Calculated properties

rhombohedral K2Ra2BaO4 [R-3m, #166]; DFT-r2SCAN; magnetic moment 0.00 Bohr magnetons per atom
orthorhombic KSc8B12 [Pmma, #51]; r²SCAN+rVV10; magnetic moment 0.00 Bohr magnetons per atom
rhombohedral Zr4CuAl7 [R-3m, #166]; DFT-r2SCAN; magnetic moment 0.00 Bohr magnetons per atom
MnPd3Te8 [C2/m]; r²SCAN+rVV10 (remark: the magnetic order is undecided); magnetic moment 0.00 Bohr magnetons per atom
Sc3Ni7B2 [P63/mmc]; DFT-r2SCAN; magnetic moment 0.00 Bohr magnetons per atom
orthorhombic RhBi3 [Pnma, #62]; DFT-r2SCAN; magnetic moment 0.00 Bohr magnetons per atom
Pt2Se3S [P-3m1]; r²SCAN+rVV10; magnetic moment 0.00 Bohr magnetons per atom
cubic ScNi [Pm-3m, #221]; DFT-r2SCAN; magnetic moment 0.00 Bohr magnetons per atom
tetragonal ScHfGe [P4/nmm, #129]; DFT-r2SCAN; magnetic moment 0.00 Bohr magnetons per atom
tetragonal K3TlTaO3F3 [I4mm, #107]; r²SCAN+rVV10; magnetic moment 0.00 Bohr magnetons per atom
cubic Ti2FeCo3Ga2 [Pn-3m, #224]; DFT-r2SCAN; magnetic moment 0.00 Bohr magnetons per atom
monoclinic CaY2HfSe6 [C2/m, #12]; r²SCANh; magnetic moment 0.00 Bohr magnetons per atom
Hf3TaNi4InSn3 [P-4m2]; DFT-r2SCAN; magnetic moment 0.00 Bohr magnetons per atom
Rh5Cu3Ga11 [R3m]; DFT-r2SCAN; magnetic moment 0.00 Bohr magnetons per atom
tetragonal Cu3SnS4; DFT-r2SCAN; magnetic moment 0.00 Bohr magnetons per atom
Ti2Co2AlSi [P21/m]; DFT-r2SCAN; magnetic moment 0.02 Bohr magnetons per atom